{"formula": "KTlBr4(102) slab", "sg": "No. 62", "xc": "r2SCAN+rVV10", "remark": "perhaps lowered by a distortion", "surface energy σ [J m⁻²]": 0.17}
{"formula": "CuNi3O4", "sg": "No. 65", "xc": "HSE06", "ΔEf [eV atom⁻¹]": -1.25}